r2SCAN, of the electrons alone, at long wavelengths predicts that alumina [C2/m, no. 12] has a birefringence of 0.053 and a refractive index of 1.534. In the lab, Al2O3 (corundum, R-3c) shows a size of the birefringence of 0.008 (single crystal, visible). In the lab, Al2O3 (phase not stated) shows a refractive index of 1.76 (at 500 nm, bulk).

HSE06 hybrid DFT gives calcium metaborate-I a calculated least direct gap of 7.20 eV, a density of 2.67 g/cm³ and an energy above competing phases of 24 meV/atom. As measured, it has a density of 2.7 g/cm³ (orthorhombic).

r2SCAN+rVV10 with independent particles and HSE06's gap gives orthorhombic InS [Pnnm] a spread of the onset of absorption between polarisations of 0.33 eV, an electronic permittivity by independent particles of 8.14, a limiting solar efficiency of a film 500 nm thick of 9.7 % and an absorption coefficient at 589 nm of 0.00 per μm.

HSE06 hybrid DFT predicts that HoIr3O6 [C2/m] (remark: 4f levels left out) has a calculated band gap of 3.31 eV.

r2SCAN meta-GGA predicts that n = 2 Ruddlesden–Popper Ti₂Sr₃O₇ has a formation energy of -3.40 eV/atom.

r2SCAN meta-GGA predicts that VNbLaBaO₆ [C2/m, no. 12] has a largest atomic moment of 1.85 μB, a magnetisation of 0.00 T and a lead of parallel spins over the best other order of -97 meV per magnetic atom.

Boltzmann equation in PET-MAD, on a structure that the potential relaxed and DFT didn't predicts that ZnMg₂O₃ [P3̄m1, no. 164] (temperature: 300) has a share of the lattice thermal conductivity that is tunnelling between modes at 300 K by the Boltzmann equation in a learned potential of 4.73 %, a share of the heat-carrying phonons' scattering that is by four-phonon collisions at 300 K by the Boltzmann equation in a learned potential of 7.7 %, a free path beyond which half of the heat is carried at 300 K by the Boltzmann equation in a learned potential of 10.3 nm, a lattice thermal conductivity along a at 300 K by the Boltzmann equation in a learned potential of 13.15 W/(m K), a lattice thermal conductivity along b at 300 K by the Boltzmann equation in a learned potential of 13.15 W/(m K) and a lattice thermal conductivity along c at 300 K by the Boltzmann equation in a learned potential of 8.64 W/(m K).

AMSET, without screening, in r2SCAN with spin-orbit coupling predicts that CuAgP4 [P21] (temperature: 600, carriers: holes, doping: 19) has a mobility of holes at 600 K by AMSET of 132 cm²/(V s), a Seebeck coefficient with 10¹⁹ holes per cm³ at 600 K by AMSET of 484 μV/K and a peak power factor with holes at 600 K by AMSET of 89.9 μW/(cm K²).

r2SCAN meta-GGA gives the (110) surface of KV4O8 [I4/m] a surface energy of 0.69 J/m2.

r2SCAN meta-GGA predicts that AlGaF₆ [R3̄, no. 148] (temperature: 300) has a lattice thermal conductivity in its best direction at 300 K by the Boltzmann equation in r2SCAN of 15.60 W/(m K), a mean lattice thermal conductivity with one isotope of each element at 300 K by the Boltzmann equation in r2SCAN of 12.63 W/(m K), a share of the heat-carrying phonons' scattering that is by four-phonon collisions at 300 K by the Boltzmann equation in r2SCAN of 6.3 %, a free path beyond which half of the heat is carried at 300 K by the Boltzmann equation in r2SCAN of 24.6 nm, a lattice thermal conductivity along a at 300 K by the Boltzmann equation in r2SCAN of 11.09 W/(m K) and a lattice thermal conductivity along b at 300 K by the Boltzmann equation in r2SCAN of 11.09 W/(m K).

r2SCAN, from the Fermi surface predicts that Nb₂TaB₂ [P4/mbm, no. 127] has a mean plasma frequency of 4.61 eV.

Boltzmann transport at a constant relaxation time (r2SCAN's bands fitted to HSE06's, with spin-orbit coupling) predicts that AlAgSi₂As₄ [I4̄, no. 82] (temperature: 600, bands: hse06, doping: 19) has a Seebeck coefficient with 10¹⁹ holes per cm³ at 600 K from the bands alone of 439 μV/K, a conductivity mass with 10¹⁹ holes per cm³ at 600 K of 0.59 mₑ, a complexity factor with 10¹⁹ holes per cm³ at 600 K of 4.1, a peak power factor with holes at 600 K for 10 fs of 58.3 μW/(cm K²), a peak power factor with holes at 600 K for 10 fs along the best axis of 59.9 μW/(cm K²) and a ratio of the best axis's peak power factor with holes at 600 K to the worst axis's at that doping of 1.1.

r2SCAN meta-GGA predicts that Pt₃RhW₂ [Pmn2₁, no. 31] has a bulk modulus of 311 GPa.

r2SCAN meta-GGA predicts that a germanium arsenide(0001) slab [R3m, no. 160] has a surface energy of 0.04 J/m2.

r2SCAN meta-GGA gives the (111) surface of Dy2IrAg [Fm-3m] a surface energy of 1.19 J/m2.

r2SCAN meta-GGA predicts that TeSeO4 [P21] has an electronic permittivity by r2SCAN of 4.82.